First-principles data

| formula | case | theory | result |
|---|---|---|---|
| TS-2 of aqueous HF2⁻ attack cleaving the Si–Si bond in Si(OH)3-Si(SiH3)3, a silicon cluster model | 3 further explicit waters, etchant at 1 mol/L, associative path; at this point: Si-Si breaks | ωB97M-V/SMD//B3LYP-D4 | Wiberg bond order between the central Si and the leaving Si 0.25; IAO partial charge of the central Si 1.90 e; IAO charge q(Si) of the leaving atom -0.55 e |
| first intermediate in the aqueous oxidation of the Si-Si bond of SiF3-SiH2PH2 (a cluster model of phosphorus-doped silicon) by H2O2 | 3 further explicit waters, etchant at 1 mol/L, multistep oxidation; at this point: adduct | ωB97M-V/SMD//B3LYP-D4 | Wiberg bond order between the central Si and the leaving Si 0.89; IAO partial charge of the central Si 1.64 e; IAO charge q(Si) of the leaving atom 0.30 e; new-bond Si–O Wiberg index 0.33 |